First-principles data

| crystal | space group | system | theory | remark | result |
|---|---|---|---|---|---|
| bare Co(0001) | - | S atom (bonded to H and C, and to 2 Co of the surface) of intact adsorbed BuSH, coverage 1.19 per nm² | RPBE ΔSCF on r2SCAN+rVV10 geometries | not checked against measurements; at best metastable, as a reacted form is lower | core-level S 2p3/2 binding-energy shift (relative to S bonded to H and C in gaseous BuSH, after adding the adsorbate-free surface's work function) -0.45 eV |
| β-Ga2O3 | C2/m | Cl on the O site neighboring Ca on the Ga site, charge +1, spin 1/2, on the O site with 3 Ga at a mean 1.91 Å and the Ga site with 6 O at a mean 2.00 Å, about C1 symmetry, nucleus: O with 2 Ga at 1.91 to 2.07 Å and 1 Ca at 2.36 Å, with the most spin | DD-PBE0 on HSE06 geometries | - | isotropic ¹⁷O hyperfine constant A_iso -53.5 MHz; ¹⁷O anisotropic HFCC A_aniso (A∥ = A_iso + 2A_aniso) -130 MHz; ¹⁷O C_Q -14.5 MHz; net spin within the atom's Voronoi cell 0.884 electrons |
| bixbyite In2O3 | Ia-3 | S on O's site, charge 0, C1 symmetry, local vibrational mode: the only one, mainly a stretch of In-S, in a phonon gap | r²SCAN | its lab check passed, but had no case like this; may lie within the host's longitudinal optical band | harmonic isotope shift for ³²S → ³⁴S at the S atom of the defect -1.8 cm⁻¹ |
| missing O atom with S added, near the boundary of amorphous HfO2 on amorphous In2O3 | - | 6.5 Å into the amorphous In2O3 from interface 1 | HSE | one site in one model; shallow levels aren't counted; includes a wider rearrangement of the stack; a more oxidized form may be more stable | energetically favored charge state with the Fermi level at the top of the valence band of amorphous In2O3 3 e; stable charge state at the CBM of amorphous In2O3 0.00 e |
| HfO2:Ho (Pca2₁, 12.5% cation-site substitution, 3.12% of O sites vacant for charge balance) | - | stress-free, one quasi-random Hf28Ho4O62 cell, single domain, axis 1 the long one and 3 along the polarization as counted from fluorite | GGA-PBEsol | not checked against measurements | C44 74 GPa; C55 55 GPa; C66 100 GPa |
| hydrogen-covered GaN(0001) | - | reaction SiH2Cl2(g) + H* → SiH2Cl* + HCl(g) (exchange with a surface group; the molecule's Cl atom bonds to the surface group's H atom, and the rest of the molecule stays on the surface) at a surface Ga atom, H on three top atoms in four, 1.05 nm² cell | transition-state theory on HSE06-D3(BJ)//r2SCAN+rVV10 | not checked against measurements; the products lie above the transition state | log₁₀ of the rate of crossing the barrier from the gas, per free site, in s⁻¹, at p = 1 Torr and T = 700 °C 1.4; log₁₀ of the rate of crossing the barrier from the gas, per free site, in s⁻¹, at p = 1 Torr and T = 900 °C 1.5; log₁₀ of the rate of crossing the barrier from the gas, per free site, in s⁻¹, at p = 1 Torr and T = 1100 °C 1.7; common logarithm of the rate constant in s⁻¹ for going from an intermediate over the barrier at 700 °C 7.1; common logarithm of the rate constant in s⁻¹ for going from an intermediate over the barrier at 900 °C 8.0; common logarithm of the rate constant in s⁻¹ for going from an intermediate over the barrier at 1100 °C 8.7 |
| MoC | P-6m2 | dissolved W, rich limits set by the pure elements or spontaneous vacancies, ignoring other compounds | optB86b-vdW on r2SCAN geometries | the same calculation in r2SCAN missed its lab check | activation energy for Mo-vacancy-mediated diffusion at equilibrium under Mo-rich conditions, referenced to the most stable site 9.51 eV; equilibrium activation energy Q for diffusion via Mo vacancies in the C-rich limit, measured from its lowest-energy site 9.06 eV |
| Si(100)-(2×1), with one H on each dimer atom | - | etch step (*Si)2(*SiH)Si• + CH3Cl(g) → (*Si)2(*SiH)SiCl + CH3(g) (the dangling bond taking Cl from CH3Cl), 1.18 nm² cell | r2SCAN+rVV10 | - | new Si-Cl bond length in the product 2.08 Å |
| amorphous SiO2 with 4.1 OH per nm² | - | band of the O-H stretch of hydrogen-bonded OH bonded to Si (the highest in wavenumber of 3 such; one mode per cell) at the reacting site after the step O-H* + SiMe3(NEt2) → O-SiMe2(NEt2)* + CH4, 1.5 nm² cell | GGA-PBEsol | not checked against measurements; one small patch, and a learned potential made the glass; the product may have lower forms | IR intensity per cell from the dynamic dipole normal to the surface 14 km/mol |
| individual Nb adatom at the Zn(0001) B-step with triangular microfacets | - | - | transition-state theory on RPBE | the same calculation in r2SCAN+rVV10 missed its lab check on barriers; the prefactor is assumed, and may be tenfold off | per-path rate constant for adatom hopping on the terrace at 25 °C 1.6e-05 s⁻¹; per-path rate constant for adatom hopping on the terrace at 100 °C 0.070 s⁻¹; per-path rate constant for adatom hopping on the terrace at 250 °C 1000 s⁻¹; per-path rate constant for adatom hopping on the terrace at 400 °C 230000 s⁻¹ |
| O/W(110) (2×1), 0.5 ML in threefold hollow sites | - | band of the symmetric N-C stretch of CH3 bonded to N (one mode per cell) at the reacting site after the step SiMe3(NMe2) → SiMe3* + NMe2*, 1.1 nm² cell | r2SCAN+rVV10 | not checked against measurements; the product may have lower forms | IR intensity per cell from the dynamic dipole normal to the surface 14 km/mol |
| amorphous Ga-Zn oxide (Ga:Zn = 1:1) | - | Ga atom (bonded to 4 O at 1.83 to 1.90 Å), defect-free, quenched sample 7 | r²SCAN | such values missed their lab check; a learned potential made the glass; the sign means little, as η is near 1 | ⁷¹Ga quadrupolar coupling constant C_Q 13.2 MHz; quadrupolar asymmetry parameter η_Q 0.96 |
| missing O atom with Se added, near the boundary of amorphous Al2O3 on amorphous InGaZnO4 | - | 0.2 Å into the amorphous InGaZnO4 from interface 1 | HSE | one site in one model; a lower structure may be missing; its depth differs with its charge; not checked against measurements | binding energy with respect to atomic Se (positive = exothermic binding), q = +2 → +2 1.31 eV |
| wurtzite AlN | P63mc | S on the N site neighboring O on the N site, charge +1, spin 1/2, about C1 symmetry, nucleus: N with 4 Al at 1.86 to 1.90 Å, 1.86 Å from the atom with the most spin | HSE | this charge is never the stable one | ¹⁴N isotropic hyperfine coupling constant 27.8 MHz; dipolar hyperfine coupling T of ¹⁴N (A∥ = A_iso + 2T) 2.45 MHz; ¹⁴N nuclear quadrupole coupling constant -0.43 MHz; electric field gradient asymmetry parameter 0.13; net spin within the atom's Voronoi cell 0.054 electrons; atomic s spin population ρ_s (PAW sphere) 0.009 electrons |
| zincblende GaAs | - | Au on the Ga site, charge 0, spin 1, about C3v symmetry, nucleus: Ga with 4 As at 2.43 to 2.46 Å, 3.97 Å from the atom with the most spin, mean of 3 alike | r2SCAN on HSE06 geometries | the ground state is unsure; sensitive to the k-mesh; rough, as it's sensitive to the k-mesh; the isotropic part lacks core polarization; in a test radical the isotropic part was over 25% off the all-electron value | ⁶⁹Ga isotropic hyperfine coupling 13.6 MHz; anisotropic part (A∥ − a_iso)/2 of the ⁶⁹Ga hyperfine interaction 2.47 MHz |
| substitutional defect Ga_Mo in an unsupported 2H-MoSe2 sheet one monolayer thick | - | - | r2SCAN+rVV10 | not checked against measurements | formation energy when neutral (from solid Ga and bcc Mo) 3.90 eV |
| amorphous In-Ga oxide (In:Ga = 1:2) | - | O atom (bonded to 2 In and 1 Ga; 3.31 Å from the defect) at an O vacancy holding one H (charge -1; as H on metal; the missing O was bonded to 2 In and 1 Ga; nearest metals In at 1.9 Å, In at 1.9 Å, Ga at 1.9 Å, In at 3.3 Å and Ga at 3.5 Å) | r²SCAN | such values missed their lab check; a learned potential made the glass; metals trap two of the electrons, and in HSE06 such forms are almost never as stable as charge +1 | C_Q (e²qQ/h) of ¹⁷O 5.91 MHz; quadrupolar asymmetry parameter η_Q 0.40 |
| gaseous TaCl4(hfac) | - | name: tetrachloro(hexafluoroacetylacetonato)tantalum | binary-encounter-Bethe (BEB) theory on Hartree-Fock orbitals with an ωB97M-V threshold | not checked against measurements | maximum of the total ionization cross section σ_ion(E) for electron collisions 28.7 Å²; peak position of the electron-impact ionization cross section 94 eV |
| gas-phase TS for protolytic formation of Nb(CH3CH2O)F4 from NbF5 and CH3CH2OH with release of HF | - | singlet path | ωB97X-D3(BJ) | - | imaginary-mode wavenumber (magnitude) 449 cm⁻¹; sum of Hirshfeld charges on the atoms of the first reactant -0.08 e |
| SiI-elimination step cyclo[CH(SiI)CHCHCHCH]* → (Cp)* + SiI* on a Si/Ti-terminated C54-TiSi2(131) slab (cell axes ordered a < b < c) | - | - | rev-vdW-DF2 | - | r(Si···C) of the scissile bond in the transition structure 2.62 Å; transition-state imaginary-mode wavenumber with immobile slab atoms, sign dropped 202 cm⁻¹; net Bader charge of the adsorbate at the transition state -1.34 e; zero-point energy correction to the forward activation energy -0.06 eV |
| single S atom inserted into amorphous W2N | - | mean over cells, without zero-point energy | PBEsol on rescaled r2SCAN geometries | not checked against measurements; a site's energy may be too low, if the glass itself settled; a cell of the glass isn't fully settled; a most stable site has a host atom moved to another place, and a lower one may have been missed; the glass itself settled at a site, which makes this unsure; a learned potential made the glass | solution energy E_sol at the lowest-energy site (per atom, referenced to triplet S2 gas) -2.11 eV |
| C on Si's site with added F near the interface of nitrided SiO2 on the polar faces of 4H-SiC | - | 0.7 Å into the 4H-SiC from interface 1, the Si face, (0001), of 4H-SiC against nitrided SiO2 | HSE | one site in one model; this method missed its lab check | Fermi contact coupling of 29Si at the atom carrying the most spin, charge state +2 -301.9 MHz |
| MoP | P-6m2 | O migration by the interstitial mechanism, in the fastest direction, nearly isotropic | PBEsol + harmonic transition-state theory on rescaled r2SCAN geometries and vibrations | not checked against measurements | log₁₀ D (D in m²/s) at 100 °C -35.8; log₁₀ D (D in m²/s) at 400 °C -22.3; log₁₀ D (D in m²/s) at 800 °C -16.0; activation energy for diffusion from the Arrhenius slope at 400 °C 2.25 eV; log10 D_0 (D_0 in m²/s, T = 400 °C) -5.5 |
| SiO2 on Si(001) | - | O atom (bonded to 2 Si at 1.60 to 1.62 Å with an angle of 163°; 2.7 Å from the defect's centre; 3.8 Å into the amorphous SiO2 from the interface) at a Si dangling bond (backed by three O) with added CH3 (charge 0; 2.8 Å into the amorphous SiO2 from the interface) in a stack | r2SCAN ΔSCF on HSE06 geometries | atoms' shifts narrowly missed their lab check; one small model of the interface | O 1s BE shift vs. the same atom without the defect -0.20 eV |
| amorphous In-Zn oxide (In:Zn = 2:1) | - | O atom (bonded to 4 In; 3.78 Å from the defect) (the lower in coupling of 2 such) at interstitial H (charge -1; as a hydroxyl; nearest metals In at 2.4 Å, In at 2.7 Å, In at 2.7 Å, In at 2.8 Å and Zn at 2.8 Å) | HSE06 on r2SCAN geometries | such values missed their lab check; a learned potential made the glass; the structure isn't a minimum in HSE06; it may ionize in a larger cell; metals trap two of the electrons, and in HSE06 such forms are almost never as stable as charge +1 | C_Q (e²qQ/h) of ¹⁷O -1.61 MHz |
| a-InGaZnO (In:Ga:Zn = 2:1:3) | - | Zn atom (bonded to 5 O; 3.63 Å from the defect) at an O vacancy holding one H (charge -1; as H on metal; the missing O was bonded to 1 In and 3 Zn; nearest metals Zn at 2.0 Å, Zn at 2.2 Å, In at 2.2 Å, Zn at 2.4 Å and Zn at 3.2 Å) | HSE06 on r2SCAN geometries | such values missed their lab check; a learned potential made the glass; it may ionize in a larger cell; metals trap two of the electrons, and in HSE06 such forms are almost never as stable as charge +1 | zinc-67 quadrupolar coupling C_Q -34.4 MHz |
| hexagonal La2O3 | P-3m1 | N on O's site next to a vacancy of La, charge -3, spin 1/2, on the O site with 6 La at a mean 2.73 Å, about C1 symmetry, nucleus: N with 5 La at 2.42 to 2.77 Å, part of the defect and with the most spin | HSE | - | principal component of A(¹⁴N) with the smallest absolute value -20.3 MHz; ¹⁴N principal hyperfine coupling constant (middle by magnitude) -20.6 MHz; largest-magnitude principal value of the ¹⁴N hyperfine tensor 90.4 MHz; core polarisation term of the ¹⁴N isotropic HFCC -38.8 MHz |
| amorphous Ga-Zn oxide (Ga:Zn = 2:1) | - | O atom (bonded to 2 Ga and 2 Zn at 1.88 to 2.11 Å), defect-free, quenched sample 6 | r²SCAN | such values missed their lab check; a learned potential made the glass | C_Q (e²qQ/h) of ¹⁷O 2.11 MHz; quadrupolar asymmetry parameter η_Q 0.52 |
| H2F3⁻-mediated Si–N bond breaking in the Si(OH)2F-NHSiH3 cluster model of silicon nitride in water | - | 3 further explicit waters, etchant at 1 mol/L, associative path | ωB97M-V/SMD//B3LYP-D4 | this method missed its lab check; the change with temperature is unreliable; ωB97M-V's Si-N barriers are far below those from measured etch rates | Gibbs free energy barrier at 80 °C (largest rise from the reactants or any preceding minimum) 51.8 kJ mol⁻¹; log10 of the per-bond transition state theory rate in s⁻¹ at 80 °C in 1 M etchant 5.2 |
| reaction Ru(C6H6)(chd)(g) + Al(CH3)3(g) → RuAl(s) + 37/18 C6H6(g) + 8/3 CH4(g) | - | chd: 1,3-cyclohexadiene | CCSD(T) with measured sublimation enthalpies and rev-vdW-DF2's formation energy of the solid | - | enthalpy change of the reaction at 298 K -3.52 eV |
| SiH3Cl(ads) → SiH3(ads) + Cl(ads) on WSi2(112) (tetragonal, Si termination, F precoverage 16.9 nm⁻²) | - | 1.24 nm² cell | harmonic transition-state theory on RPBE//rev-vdW-DF2 | the surface itself rearranges; the layer rearranges into a higher form than its reference, and a lower one may exist; the layer has a lower arrangement that the search missed; may include a further rebuilding of the surface | log10 of the reverse reaction rate per site in s⁻¹ at unit coverages and 300 °C -17.4 |
| amorphous In-Ga-Zn oxide (In:Ga:Zn = 4:1:1) | - | In atom (bonded to 6 O; 3.77 Å from the defect) at an O vacancy with one H 3.6 Å away (charge -1; as H on metal; the missing O was bonded to 2 In, 1 Ga and 1 Zn; the metals nearest to the vacant site are Zn at 1.8 Å, In at 1.8 Å, Zn at 2.5 Å, In at 2.7 Å and In at 3.5 Å) | r²SCAN | not checked against measurements; a learned potential made the glass; it may ionize in a larger cell; metals trap two of the electrons, and in HSE06 such forms are almost never as stable as charge +1; without the cell's charged background, about 0.2 eV higher per unit of positive charge; with the core hole its sign may differ | initial-state ΔBE(In 1s) vs. the In mean in the defect-free film -0.09 eV; change in the atom's initial-state In 1s binding energy on introducing the defect 0.06 eV |